Computed values

HSE gives CaGa3Al in #107 a computed band gap of 0.00 eV.
HSE gives the (010) surface of Ca2AuGa in Amm2 (8.2 Å film) a computed band gap of 0.00 eV.